Compound; System; Theory; Remark; E − EV of amorphous InGaZn4O7 for the vertical +1 → +2 transition [eV]; Ionic relaxation energy in charge state +2 after a vertical transition from charge state +1 [eV]; ΔQ (+2/+1) [amu^½ Å]
interstitial In near the interface of amorphous Al2O3 on amorphous InGaZn4O7; 4.5 Å into the amorphous Al2O3 from interface 2, bonded to 6 O at charge +3, bonded to 1 Al + 1 O at charge +1; hybrid DFT (HSE06); "one site in one model; one charge is only metastable; this method missed its lab check; includes rebonding"; 1.27; 1.31; 3.8